{"formula": "ZrSeTe", "sg": "P3m1, #156", "case": "-1.2% isotropic strain within the (0001) plane", "xc": "MGGAC", "DOS within ~0.2 eV of E_F [states/eV per atom]": 0.171}
{"formula": "ScIr2Hf", "sg": "Fm-3m", "xc": "LDA (VWN)", "DOS within ~0.2 eV of E_F [states/eV per atom]": 0.780, "Fermi-surface average of v_F [10⁵ m/s]": 4.850}
{"formula": "Hf2TaPtSi4", "sg": "Pmm2", "xc": "r2SCAN", "DOS within ~0.2 eV of E_F [states/eV per atom]": 0.512}
{"formula": "Sc5PSe4", "sg": "I4/m, #87", "case": "+1.6% uniaxial strain parallel to [100]", "xc": "PBEsol", "DOS within ~0.2 eV of E_F [states/eV per atom]": 0.513, "E_strain [meV per atom]": 2.068, "axial stress under uniaxial loading (tensile positive) [GPa]": 2.143}
{"formula": "CrMoAs2", "sg": "Pmc21, #26", "case": "at 8 GPa", "xc": "PBEsol", "DOS within ~0.2 eV of E_F [states/eV per atom]": 0.783}
{"formula": "MnIr3Ga4", "sg": "Im-3m, #229", "xc": "LDA", "remark": "not the ground state", "DOS within ~0.2 eV of E_F [states/eV per atom]": 0.560, "degree of spin polarisation around E_F [%]": -62.76, "largest on-site spin moment [μ_B]": 1.232}
{"formula": "Ti3Sn", "sg": "Cmcm, #63", "case": "-4.5% isotropic strain within the (001) plane", "xc": "OFR2", "DOS within ~0.2 eV of E_F [states/eV per atom]": 0.908, "E_strain [meV per atom]": 65.37, "average in-plane stress (σ_xx + σ_yy)/2 (tensile > 0) [GPa]": -14.17}
{"formula": "Zr2Ru3IrSi2Ge", "sg": "Amm2", "xc": "PBEsol", "DOS within ~0.2 eV of E_F [states/eV per atom]": 0.514}